{"compound": "B8Ir2Rh4Ti7", "space_group": "Pm", "method": "DFT (r2SCAN)", "ρλ product along the least favorable axis [×10⁻¹⁶ Ω m²]": 121}
{"compound": "TiMnGa5", "space_group": "P4/mmm", "method": "DFT (r2SCAN)", "ρλ product along the least favorable axis [×10⁻¹⁶ Ω m²]": 30.6}
{"compound": "CW2", "space_group": "Pnnm", "method": "DFT (r2SCAN)", "ρλ product along the least favorable axis [×10⁻¹⁶ Ω m²]": 11.6}
{"compound": "HfCoGe", "space_group": "Pnma", "method": "DFT (r2SCAN)", "ρλ product along the least favorable axis [×10⁻¹⁶ Ω m²]": 40.9, "spin polarization of the current [%]": 47}